First-principles data

Compound	Space group	Theory	Result	measured
W₃Si₄	I4/mmm	r2SCAN	shear modulus 193 GPa; Young's modulus 459 GPa	-
Pd₂MnAl	I4/mmm	PBEsol	density 8.65 g/cm³; energy above competing phases 103 meV/atom; states at Fermi level 0.42 per eV per atom	-
LiMo₂O₄	Imma	r2SCAN+U	density 5.24 g/cm³; energy above competing phases 33 meV/atom	-
sudovikovite (PtSe₂)	-	r2SCAN+D4	density 9.06 g/cm³; energy above competing phases -108 meV/atom	density = 9.53 g/cm³